Computed values

BEEF-vdW run on Sn6Cu5Co (space group R-3), (11-20) facet, 10.6 Å thick finished: electron work function = 4.52 eV
r²SCAN+rVV10 run on SnZr3N (space group Cmcm), (1 0 0) facet, 6.9 Å thick finished: electron work function = 3.37 eV
DFT (PBEsol) run on Co3Ti (space group P6_3/mmc), (0001) facet, 18.5 Å thick finished: electron work function = 4.86 eV
HISS run on GaMo2C MAX phase, (10-10) facet, 5.3 Å thick finished: electron work function = 4.57 eV
PBEsol+SOC run on Co3Fe4, slab model of the (001) surface, approx. thickness: 10 Å, orientation: {100} (parent cubic basis) finished: electron work function = 4.08 eV
DFT (PBEsol) run on ordered W0.4Mo0.6Se2, Ta atom occupying a Mo lattice site (site 3 of 3) in a sheet, with 11.1% tantalum finished: electron work function = 5.35 eV
DFT-LDA run on Sc2CF2, neutral F vacancy defect in a sheet, supercell size: 35 atoms (remark: doubtful) finished: electron work function = 3.77 eV
optPBE-vdW run on FeCuCa2O3S, slab model of the (100) surface, approx. thickness 8 Å, Al instead of the outermost Fe finished: electron work function = 3.97 eV
DFT (PBEsol) run on Ag3Pd4, slab model of the (101) surface, ~8 Å thick ({771} of the parent cubic lattice), outermost Ag replaced by Au finished: electron work function = 4.94 eV
r2SCAN meta-GGA run on Ca4S3 (space group R-3m), (10-11) facet, 10.2 Å thick finished: electron work function = 3.75 eV
DFT (PBEsol) run on Pd2Ni (space group I4/mmm), (001) surface, 5.4 Å film finished: electron work function = 5.10 eV
PBEsol+SOC run on VMo, (001) film, about 12 Å thick ({100} on the underlying cubic axes), with Cr for the outermost Mo (remark: doubtful) finished: electron work function = 3.85 eV
r²SCAN+SOC run on Zr4HfCN4 (space group Imm2), (0 1 0) facet, 4.6 Å thick finished: electron work function = 2.68 eV
DFT (PBEsol) run on Y2PtAl (space group P4/mmm), (110) surface, 10.0 Å film finished: electron work function = 3.53 eV
DFT-LDA run on InTeS2 (space group R-3m), (11-20) facet, 3.8 Å thick (remark: doubtful) finished: electron work function = 5.31 eV
DFT (PBEsol) run on CoPt (space group I41/amd), (101) surface, 10.0 Å film finished: electron work function = 5.02 eV
optPBE-vdW run on RhNi2Te6 (space group P-31m), (11-20) surface, 10.1 Å film finished: electron work function = 4.94 eV
SCAN+rVV10 run on GaY2Si2 (space group Immm), (1 0 0) facet, 4.0 Å thick finished: electron work function = 3.44 eV
r2SCAN meta-GGA run on SnCo3Ta2, slab model of the (10-10) surface, about 13 Å thick, orientation given in the ordered crystal's axes, with nickel in place of the outermost cobalt finished: electron work function = 4.52 eV
DFT (PBEsol) run on NiSrGe3 (space group I4mm), (1 0 0) facet, 8.7 Å thick finished: electron work function = 3.89 eV
MS-B86bl run on Pt2Fe (space group I4/mmm), (0 0 1) facet, 11.3 Å thick finished: electron work function = 5.07 eV
HSE06 hybrid DFT run on NiRhP (space group P-62m), (10-10) facet, 10.2 Å thick finished: electron work function = 4.95 eV
v2-sregTM run on Ir4Rh (space group I4/m), (110) surface, 12.8 Å film finished: electron work function = 5.07 eV
rev-vdW-DF2 run on SnGaTi4 (space group P-6m2), (11-20) facet, 6.9 Å thick finished: electron work function = 4.50 eV
HSE12s run on InAu2 (space group I4/mcm), (1 0 1) facet, 13.6 Å thick finished: electron work function = 4.57 eV
HSE06 hybrid DFT run on AlNb4GeC2 (space group P-6m2), (11-20) facet, 7.9 Å thick finished: electron work function = 3.76 eV
DFT (PBEsol) run on HfGeTe (space group P4/nmm), (100) surface, 7.7 Å film finished: electron work function = 4.40 eV
DFT (PBEsol) run on Pd10Mn (space group C2/m), (1 0 0) facet, 13.4 Å thick finished: electron work function = 4.92 eV
HSE06 hybrid DFT run on Y2Mg4Ca3 (space group P-3m1), (10-11) facet, 12.9 Å thick finished: electron work function = 3.04 eV
DFT (PBEsol) run on Ag2SiTe3 (space group Imm2), (0 1 0) facet, 6.5 Å thick finished: electron work function = 4.75 eV
DFT-LDA run on BeHfSi (space group P63/mmc), (11-20) surface, 5.5 Å film finished: electron work function = 4.57 eV
HSE12 run on InZn3 (space group Cmcm), (0 1 0) facet, 12.6 Å thick finished: electron work function = 4.15 eV